Relaxed structures from a DFT study of an O vacancy near the interface of SiO2 on Si(110)

They can include metastable forms and reference structures, such as a clean host or a free molecule. Learned potentials proposed many of the starting structures, and made any amorphous part.

A periodic cell (H6O72Si152, charge +2), relaxed in HSE06:
230
Lattice="10.8886 0 0 0 11.5491 0 -0.1241 0.8352 31.0585" pbc="T T T"
Si 1.569 4.199 0.561
Si 7.977 6.123 0.64
Si 1.524 0.387 0.663
Si 7.928 2.215 0.655
Si 2.88 6.159 0.689
Si 1.415 7.977 0.727
Si 2.728 9.929 0.742
Si 2.926 2.277 0.776
Si 8.038 10 0.84
Si 6.611 0.28 0.884
Si 6.677 4.189 0.865
Si 6.716 8.079 0.884
Si 9.519 2.256 2.441
Si 0.049 4.17 2.44
Si 0.028 0.358 2.518
Si 9.533 6.083 2.453
Si -0.01 8.007 2.591
Si 9.564 9.968 2.607
Si 4.087 6.104 2.7
Si 4.004 9.93 2.716
Si 5.328 0.311 2.797
Si 4.052 2.272 2.805
Si 5.405 4.177 2.795
Si 5.396 8.045 2.787
Si 8.193 2.24 4.448
Si 1.308 0.323 4.52
Si 1.294 4.171 4.481
Si 8.198 6.079 4.455
Si 1.307 8.002 4.55
Si 8.19 9.946 4.537
Si 6.829 0.315 4.58
Si 2.637 2.253 4.628
Si 6.846 4.163 4.601
Si 2.661 6.085 4.552
Si 6.85 8.011 4.597
Si 2.641 9.934 4.592
Si 9.509 2.226 6.41
Si 10.854 4.156 6.424
Si 4.071 6.071 6.447
Si 9.505 6.078 6.423
Si 5.432 0.305 6.475
Si 10.86 0.304 6.452
Si 4.069 2.232 6.489
Si 5.44 4.151 6.484
Si 5.436 7.996 6.479
Si 10.857 7.996 6.473
Si 4.071 9.925 6.465
Si 9.516 9.927 6.47
Si 8.141 2.215 8.336
Si 1.347 4.139 8.344
Si 8.137 6.065 8.348
Si 1.356 0.288 8.362
Si 6.784 0.29 8.391
Si 2.707 2.216 8.396
Si 6.786 4.138 8.398
Si 2.711 6.061 8.366
Si 1.356 7.985 8.376
Si 6.781 7.987 8.402
Si 2.714 9.911 8.388
Si 8.136 9.912 8.373
Si 9.515 2.199 10.248
Si 5.421 0.277 10.306
Si 4.063 2.201 10.313
Si -0.021 4.129 10.264
Si 5.418 4.125 10.307
Si 4.067 6.05 10.29
Si 9.511 6.053 10.262
Si -0.011 7.972 10.293
Si 5.423 7.975 10.322
Si 4.068 9.899 10.315
Si 9.522 9.896 10.271
Si -0.016 11.823 10.275
Si 2.686 2.187 12.216
Si 8.148 2.191 12.163
Si 1.339 4.12 12.191
Si 6.789 4.111 12.21
Si 2.703 6.038 12.202
Si 8.147 6.034 12.185
Si 1.345 7.961 12.224
Si 6.799 7.971 12.234
Si 2.7 9.889 12.233
Si 8.164 9.885 12.183
Si 1.338 11.808 12.205
Si 6.802 11.803 12.205
Si 4.072 2.154 14.112
Si 9.526 2.187 14.06
Si 0.001 4.106 14.125
Si 5.419 4.08 14.123
Si 4.099 6.034 14.097
Si 9.5 6.024 14.104
Si -0.024 7.931 14.143
Si 5.413 7.969 14.147
Si 9.52 9.865 14.097
Si -0.033 11.809 14.116
Si 5.428 11.799 14.116
Si 4.042 9.885 14.176
Si 8.226 2.177 15.994
Si 1.495 4.076 15.97
Si 6.789 4.059 16.029
Si 2.777 6.04 16.019
Si 8.092 6.001 15.991
Si 8.096 9.872 15.963
Si 6.807 11.824 16.02
Si 2.783 2.111 16.064
Si 1.307 7.888 16.089
Si 6.731 7.955 16.105
Si 2.578 9.864 16.054
Si 1.281 11.829 16.067
Si 9.514 5.845 17.823
Si 9.467 9.822 17.827
Si 9.643 2.267 17.895
Si 0.216 4.123 17.88
Si 5.406 11.695 17.901
Si 4.143 2.131 18.016
Si 5.477 4.06 17.99
Si 4.09 5.963 17.99
Si 10.733 7.856 17.953
Si 5.226 8.023 17.98
Si 3.84 9.976 18.011
Si 10.801 11.75 18.01
O 8.571 2.663 19.094
H 3.26 2.121 19.219
O 8.612 5.423 19.162
O 8.523 9.749 19.221
O 1.07 4.291 19.306
O 3.142 5.946 19.326
O 6.297 11.203 19.263
O 6.372 4.082 19.386
O 0.796 11.56 19.388
O 6.204 8.316 19.518
O 3.074 10.246 19.462
Si 7.955 4.035 19.69
Si 7.055 9.906 19.761
Si 1.953 5.31 20.207
Si 0.294 7.866 20.248
Si 1.728 10.616 20.31
O 1.044 9.219 20.732
O 1.061 6.529 20.773
H 9.854 7.86 20.888
Si 6.155 8.118 21.239
O 8.242 3.925 21.257
O 6.879 9.582 21.335
O 2.6 4.561 21.475
O 1.936 11.409 21.698
O 4.644 8.088 21.772
O 7.012 6.991 22.007
O 2.882 2.124 22.355
O 4.94 3.762 22.499
Si 3.308 3.655 22.575
Si 8.713 4.39 22.695
O 9.223 5.935 22.74
Si 1.992 0.913 22.914
O 9.893 3.47 23.247
Si 8.164 7.05 23.206
O 8.524 8.639 23.312
Si 4.451 8.254 23.392
O 0.564 1.449 23.479
O 7.164 10.962 23.486
O 6.377 1.867 23.646
O 7.37 4.272 23.604
Si 5.994 3.456 23.681
O 3.343 9.327 23.769
O 5.923 8.731 23.915
O 4.027 6.834 24.032
O 2.885 4.062 24.09
Si 7.349 9.466 24.054
Si 7.422 0.814 24.155
O 8.942 1.187 24.171
Si 10.228 2.199 24.172
O 2.701 11.777 24.2
H 0.527 9.09 24.492
O 0.855 9.989 24.532
Si 2.429 10.276 24.724
O 7.845 6.742 24.777
O 5.301 3.701 25.106
Si 3.742 3.948 25.466
Si 3.47 6.813 25.567
O 1.905 7.218 25.617
O 7.727 9.694 25.63
O 10.328 2.65 25.717
H 7.011 12.082 25.737
O 10.225 7.217 25.95
Si 8.782 6.474 26.088
O 9.096 4.898 26.162
O 3.663 5.365 26.23
O 3.201 2.731 26.344
O 4.354 7.934 26.313
O 2.885 10.114 26.274
Si 6.914 10.657 26.61
Si 0.744 7.123 26.749
O 5.377 10.36 26.673
Si 9.528 3.502 26.849
Si 4.11 9.373 27.005
O 8.173 2.814 27.428
O 8.045 7.063 27.39
O 1.369 1.35 27.639
O 0.923 5.778 27.589
Si 2.636 2.326 27.795
O 0.943 8.332 27.777
O 7.551 11.027 27.99
O 10.466 3.699 28.137
O 9.876 12.112 28.371
O 2.181 3.682 28.549
O 9.636 9.508 28.528
O 3.746 1.523 28.648
Si 0.836 4.569 28.647
O 4.024 9.086 28.574
O 7.35 4.971 28.671
O 5.938 2.836 28.829
Si 7.45 3.377 28.786
Si 7.375 6.565 28.781
O 5.875 7.174 28.847
Si 0.545 12.174 28.816
Si 0.3 9.238 28.93
Si 8.92 10.914 28.868
O 1.079 10.654 28.959
Si 4.791 8.095 29.628
Si 4.817 2.095 29.719
O 8.285 2.961 30.112
O 8.265 7.002 30.067
O 0.662 1.369 30.236
O 0.631 5.051 30.163
O 3.71 7.174 30.389
O 0.396 8.599 30.397
O 8.648 11.003 30.424
O 5.541 0.938 30.575
O 5.591 9.057 30.63
H 3.532 10.739 30.647
O 4.027 3.088 30.712
H 5.601 5.092 30.783

A periodic cell (H6O72Si152, charge +1, net moment 1 μB), relaxed in HSE06:
230
Lattice="10.8886 0 0 0 11.5491 0 -0.1241 0.8352 31.0585" pbc="T T T"
Si 1.508 0.317 0.64
Si 1.532 4.104 0.552
Si 7.927 2.163 0.654
Si 2.869 6.056 0.697
Si 7.956 6.08 0.661
Si 1.438 7.904 0.705
Si 2.727 9.87 0.734
Si 2.911 2.203 0.784
Si 8.06 9.93 0.826
Si 6.625 0.215 0.862
Si 6.672 4.133 0.875
Si 6.688 8.034 0.874
Si 9.509 2.202 2.449
Si 0.032 4.117 2.444
Si 0.015 0.3 2.509
Si 9.523 6.039 2.462
Si -0.008 7.959 2.572
Si 9.547 9.911 2.627
Si 4.076 6.044 2.712
Si 3.998 9.886 2.714
Si 5.343 0.254 2.786
Si 4.054 2.211 2.805
Si 5.4 4.122 2.803
Si 5.382 7.996 2.789
Si 1.298 0.283 4.514
Si 8.188 2.197 4.457
Si 1.29 4.128 4.479
Si 8.192 6.041 4.462
Si 1.302 7.964 4.54
Si 6.825 0.273 4.584
Si 2.635 2.208 4.626
Si 6.842 4.121 4.608
Si 2.655 6.044 4.563
Si 6.836 7.971 4.602
Si 2.636 9.898 4.591
Si 8.184 9.901 4.556
Si 9.505 2.197 6.418
Si 10.852 4.127 6.425
Si 9.502 6.05 6.426
Si 5.427 0.277 6.477
Si 10.857 0.275 6.453
Si 4.063 2.204 6.492
Si 5.435 4.123 6.491
Si 4.064 6.042 6.457
Si 5.428 7.969 6.486
Si 10.856 7.968 6.471
Si 4.063 9.898 6.468
Si 9.512 9.897 6.483
Si 8.139 2.199 8.344
Si 1.344 4.123 8.347
Si 1.352 0.273 8.366
Si 6.78 0.274 8.393
Si 2.705 2.2 8.401
Si 6.782 4.122 8.405
Si 2.709 6.045 8.379
Si 8.134 6.049 8.351
Si 1.353 7.968 8.377
Si 6.777 7.971 8.409
Si 2.711 9.896 8.393
Si 8.134 9.896 8.384
Si 4.061 2.197 10.319
Si 9.512 2.196 10.257
Si -0.022 4.126 10.267
Si 5.418 4.121 10.318
Si 4.066 6.047 10.304
Si 9.507 6.05 10.263
Si -0.012 7.968 10.296
Si 5.422 7.972 10.332
Si 4.065 9.896 10.32
Si 9.52 9.892 10.28
Si -0.018 11.82 10.282
Si 5.421 11.822 10.309
Si 2.685 2.196 12.223
Si 8.15 2.201 12.176
Si 1.338 4.13 12.193
Si 6.789 4.12 12.222
Si 2.705 6.047 12.218
Si 8.147 6.043 12.185
Si 1.345 7.969 12.229
Si 6.798 7.98 12.247
Si 2.699 9.898 12.238
Si 8.166 9.893 12.194
Si 1.336 11.817 12.213
Si 6.803 11.812 12.207
Si 4.073 2.175 14.118
Si 9.527 2.208 14.076
Si 0.004 4.128 14.128
Si 5.421 4.101 14.14
Si 9.502 6.046 14.099
Si 4.101 6.056 14.117
Si 9.522 9.883 14.109
Si -0.031 11.829 14.129
Si 5.427 11.82 14.112
Si -0.019 7.951 14.151
Si 5.413 7.992 14.165
Si 4.04 9.906 14.181
Si 8.224 2.208 16.01
Si 1.505 4.111 15.967
Si 6.791 4.093 16.047
Si 8.088 6.041 15.977
Si 8.095 9.902 15.972
Si 6.806 11.855 16.011
Si 2.79 2.145 16.073
Si 2.792 6.073 16.05
Si 1.315 7.919 16.098
Si 6.722 7.989 16.13
Si 2.583 9.896 16.062
Si 1.285 11.862 16.08
Si 9.519 5.907 17.793
Si 9.472 9.869 17.833
Si 9.641 2.316 17.912
Si 0.205 4.172 17.857
Si 5.407 11.737 17.888
Si 4.154 2.175 18.025
Si 5.499 4.102 18.026
Si 4.101 5.997 18.038
Si 10.744 7.907 17.959
Si 5.237 8.068 18.038
Si 3.846 10.015 18.019
Si 10.804 11.798 18.026
O 8.603 2.74 19.125
O 8.598 5.504 19.115
H 3.266 2.151 19.223
O 8.528 9.791 19.221
O 6.319 11.268 19.232
O 1.043 4.347 19.281
O 6.401 4.122 19.412
O 3.149 5.945 19.366
O 0.805 11.609 19.395
O 3.082 10.308 19.46
O 6.2 8.4 19.558
Si 7.99 4.121 19.712
Si 7.067 9.98 19.771
Si 1.923 5.333 20.222
Si 0.297 7.923 20.263
Si 1.745 10.676 20.328
O 1.062 9.272 20.728
O 1.052 6.575 20.766
H 9.854 7.934 20.892
O 8.347 4.097 21.259
Si 6.139 8.251 21.31
O 6.884 9.706 21.346
O 2.486 4.527 21.484
O 1.967 11.476 21.7
O 4.619 8.226 21.797
O 6.987 7.135 22.086
O 3.064 2.118 22.37
O 4.925 3.997 22.398
Si 3.333 3.697 22.556
Si 8.746 4.577 22.728
Si 7.664 0.875 22.824
O 9.202 6.14 22.788
Si 2.064 0.98 22.927
O 6.518 2.006 22.93
O 9.973 3.709 23.273
Si 8.121 7.221 23.311
O 0.676 1.659 23.403
Si 6.051 3.456 23.441
Si 4.42 8.339 23.433
O 8.428 8.809 23.461
O 9.002 1.289 23.623
O 7.364 4.392 23.566
O 7.053 11.143 23.576
O 3.218 9.317 23.78
Si 10.211 2.281 24.001
O 4.075 6.87 24.01
O 5.852 8.888 23.963
O 2.91 4.053 24.083
Si 7.255 9.69 24.196
O 2.667 11.785 24.232
O 0.782 10.072 24.602
H 0.358 9.225 24.734
Si 2.371 10.288 24.773
O 5.335 3.379 24.893
O 7.832 6.798 24.854
Si 3.859 3.832 25.389
O 10.152 2.531 25.604
Si 3.567 6.728 25.555
O 1.973 7.01 25.645
O 7.583 9.88 25.757
O 10.272 7.151 25.951
O 9.079 4.863 26.149
O 3.932 5.269 26.134
Si 8.806 6.451 26.113
H 6.741 12.249 26.248
O 3.246 2.693 26.331
O 4.359 7.887 26.336
O 2.85 10.044 26.3
Si 0.792 7.034 26.748
Si 9.479 3.426 26.776
Si 6.785 10.885 26.772
O 5.3 10.314 26.932
Si 4.072 9.306 27.067
O 8.144 2.789 27.441
O 8.114 7.02 27.447
O 1.378 1.292 27.614
O 0.905 5.735 27.667
O 0.999 8.288 27.725
Si 2.649 2.27 27.761
O 10.487 3.587 28.029
O 7.488 10.855 28.221
O 9.87 12.011 28.374
O 2.182 3.615 28.532
O 9.683 9.415 28.536
O 3.751 1.478 28.641
Si 0.81 4.46 28.631
O 3.881 8.909 28.621
O 7.361 4.94 28.724
Si 7.453 3.346 28.8
Si 7.396 6.535 28.806
Si 0.543 12.107 28.783
O 5.937 2.82 28.877
O 5.89 7.128 28.872
Si 0.353 9.171 28.895
O 1.113 10.599 28.949
Si 8.927 10.798 28.903
Si 4.758 7.996 29.641
Si 4.809 2.048 29.72
O 8.301 2.921 30.123
O 8.273 6.968 30.108
O 0.673 1.312 30.209
O 0.577 4.885 30.169
O 3.743 7.018 30.437
O 0.474 8.507 30.355
O 8.817 10.888 30.502
O 5.525 0.887 30.581
O 4.007 3.027 30.725
O 5.523 8.985 30.656
H 3.544 10.697 30.651
H 5.587 5.03 30.804

A periodic cell (H6O72Si152), relaxed in HSE06:
230
Lattice="10.8886 0 0 0 11.5491 0 -0.1241 0.8352 31.0585" pbc="T T T"
Si 1.493 4.043 0.498
Si 1.512 0.283 0.627
Si 7.932 2.145 0.647
Si 7.961 6.069 0.649
Si 2.851 6.001 0.662
Si 1.439 7.867 0.671
Si 2.729 9.836 0.73
Si 2.901 2.175 0.783
Si 8.063 9.915 0.809
Si 6.626 0.2 0.853
Si 6.678 4.118 0.865
Si 6.684 8.018 0.864
Si 0.025 4.101 2.427
Si 0.011 0.282 2.499
Si 9.502 2.186 2.452
Si 9.518 6.027 2.46
Si -0.005 7.943 2.554
Si 9.539 9.894 2.624
Si 4.055 6.019 2.693
Si 3.994 9.869 2.715
Si 5.345 0.238 2.783
Si 4.054 2.198 2.8
Si 5.402 4.11 2.795
Si 5.374 7.974 2.78
Si 1.292 0.276 4.513
Si 8.182 2.19 4.464
Si 1.285 4.122 4.471
Si 8.188 6.037 4.467
Si 1.296 7.959 4.538
Si 6.817 0.264 4.593
Si 2.634 2.202 4.625
Si 6.834 4.117 4.611
Si 2.652 6.038 4.562
Si 6.823 7.961 4.604
Si 2.634 9.892 4.596
Si 8.178 9.891 4.564
Si 9.498 2.199 6.429
Si 10.849 4.129 6.427
Si 9.496 6.054 6.435
Si 5.424 0.28 6.494
Si 10.852 0.277 6.461
Si 4.056 2.206 6.501
Si 5.43 4.127 6.499
Si 4.055 6.047 6.466
Si 5.423 7.973 6.499
Si 10.854 7.972 6.48
Si 4.055 9.902 6.483
Si 9.503 9.899 6.502
Si 1.342 0.285 8.384
Si 6.772 0.286 8.42
Si 2.7 2.212 8.415
Si 8.134 2.211 8.362
Si 1.337 4.136 8.357
Si 6.775 4.137 8.419
Si 2.703 6.06 8.394
Si 8.132 6.064 8.365
Si 1.344 7.985 8.399
Si 6.769 7.985 8.429
Si 2.706 9.91 8.416
Si 8.132 9.909 8.419
Si -0.025 0.292 10.309
Si 5.417 0.294 10.346
Si 4.055 2.219 10.338
Si 9.502 2.218 10.282
Si -0.028 4.149 10.282
Si 5.415 4.147 10.338
Si 4.057 6.073 10.325
Si 9.503 6.076 10.282
Si -0.017 7.997 10.33
Si 9.505 9.916 10.336
Si 5.42 7.997 10.36
Si 4.057 9.918 10.352
Si 2.677 2.225 12.242
Si 8.14 2.225 12.207
Si 1.332 4.163 12.211
Si 6.787 4.16 12.246
Si 2.696 6.088 12.243
Si 8.149 6.087 12.209
Si 1.328 11.842 12.243
Si 1.332 8.011 12.275
Si 6.787 8.014 12.286
Si 2.7 9.93 12.282
Si 8.159 9.927 12.274
Si 6.788 11.84 12.261
Si 4.073 2.22 14.13
Si 9.525 2.228 14.102
Si -0.026 4.163 14.131
Si 9.505 6.103 14.124
Si 5.406 4.155 14.154
Si 4.078 6.116 14.152
Si -0.02 8.023 14.217
Si 5.423 8.036 14.221
Si 4.04 9.94 14.234
Si 9.49 9.933 14.229
Si -0.021 11.849 14.175
Si 5.422 11.86 14.183
Si 8.215 2.242 16.03
Si 6.79 4.136 16.046
Si 1.465 4.152 15.956
Si 2.703 6.123 16.049
Si 8.069 6.1 15.977
Si 2.776 2.21 16.067
Si 8.077 9.963 16.14
Si 1.343 11.89 16.102
Si 6.779 11.906 16.11
Si 1.281 8.03 16.199
Si 6.708 8.036 16.207
Si 2.687 9.943 16.195
Si 0.174 4.257 17.849
Si 9.493 5.995 17.795
Si 9.653 2.381 17.917
Si 4.115 2.231 18.014
Si 5.456 4.148 17.991
Si 4.034 6.024 17.975
Si 10.626 8.037 18.045
Si -0.011 11.885 18.039
Si 9.392 10.087 18.08
Si 5.479 11.868 18.084
Si 5.289 7.978 18.17
Si 4.02 10.026 18.184
O 8.605 2.777 19.133
O 8.578 5.536 19.093
H 3.203 2.271 19.194
O 0.992 4.394 19.286
O 3.114 5.953 19.333
O 6.374 4.145 19.365
O 0.902 11.674 19.396
O 6.415 11.836 19.448
O 8.621 10.407 19.521
O 6.104 7.712 19.594
O 3.14 10.313 19.558
Si 7.955 4.163 19.68
Si 1.907 5.361 20.213
Si 0.278 7.952 20.309
Si 1.774 10.696 20.352
Si 7.421 11.03 20.443
O 1.047 9.311 20.732
O 1.058 6.607 20.79
H 9.862 7.964 20.994
Si 6.127 8.22 21.123
O 6.692 9.732 21.106
O 8.29 4.157 21.23
O 2.478 4.521 21.454
O 1.95 11.463 21.748
O 4.645 8.254 21.789
O 6.985 7.228 22.093
O 4.939 3.955 22.307
O 3.067 2.103 22.358
Si 7.655 0.742 22.504
Si 3.345 3.686 22.501
O 6.586 1.959 22.624
Si 8.722 4.585 22.7
O 9.168 6.145 22.804
Si 2.077 0.976 22.952
O 9.082 1.252 23.08
O 9.974 3.713 23.194
Si 6.08 3.338 23.293
Si 8.096 7.261 23.288
O 0.703 1.669 23.446
Si 4.462 8.356 23.395
O 8.436 8.845 23.467
O 7.115 11.178 23.538
O 7.363 4.295 23.552
Si 10.138 2.228 23.821
O 3.216 9.288 23.766
O 2.954 4.05 24.037
O 4.131 6.88 23.991
O 5.835 8.958 24.028
Si 7.256 9.728 24.186
O 2.696 11.779 24.253
H 0.391 9.211 24.638
O 0.806 10.072 24.633
O 5.344 3.171 24.74
O 7.822 6.816 24.842
Si 2.404 10.268 24.764
Si 3.935 3.755 25.3
O 9.874 2.39 25.43
Si 3.638 6.659 25.522
O 2.029 6.874 25.661
O 7.607 9.95 25.744
O 10.3 7.077 25.901
O 4.087 5.192 26.041
O 9.044 4.818 26.084
Si 8.812 6.418 26.066
O 3.293 2.656 26.278
O 2.898 10.004 26.288
H 6.63 12.253 26.285
O 4.378 7.809 26.367
Si 9.413 3.352 26.659
Si 0.811 6.976 26.718
Si 6.775 10.887 26.784
O 5.338 10.223 26.996
Si 4.09 9.237 27.068
O 8.116 2.763 27.434
O 8.158 6.983 27.429
O 1.421 1.245 27.569
Si 2.682 2.241 27.702
O 0.855 5.726 27.707
O 0.997 8.264 27.661
O 10.526 3.491 27.838
O 7.513 10.885 28.22
O 9.906 11.996 28.364
O 2.185 3.587 28.456
O 9.695 9.404 28.517
O 3.779 1.47 28.608
Si 0.781 4.377 28.559
O 3.861 8.847 28.625
O 7.4 4.928 28.736
Si 0.586 12.074 28.748
Si 7.465 3.334 28.801
Si 7.43 6.524 28.791
Si 0.369 9.14 28.846
O 5.942 2.835 28.903
O 5.92 7.109 28.868
O 1.14 10.562 28.913
Si 8.952 10.793 28.892
Si 4.764 7.952 29.633
Si 4.807 2.041 29.711
O 8.321 2.898 30.119
O 0.527 4.732 30.123
O 8.294 6.967 30.101
O 0.725 1.282 30.173
O 0.493 8.473 30.31
O 3.765 6.957 30.433
O 8.838 10.87 30.495
O 5.517 0.879 30.577
O 3.984 3.008 30.71
O 5.511 8.954 30.652
H 3.552 10.679 30.652
H 5.589 5.006 30.797
